We ran GGA-PBE on Cd1 Mg1 Se2 (P3m1) and found that its average volume per atom is 28.3 Å³/atom. When Mn5 Sb1 Tm12 (Immm) is calculated with GGA-PBE, the average volume per atom is 24.0 Å³/atom. When TaSi5Ge6 (C2) is calculated with GGA-PBEsol, the average volume per atom is 22.0 Å³/atom. We ran SevenNet-0 (machine-learned potential) on As3 Ga2 In1 (Imm2) (uniaxial strain ε = +3% along [001]) and found that its average volume per atom is 25.9 Å³/atom.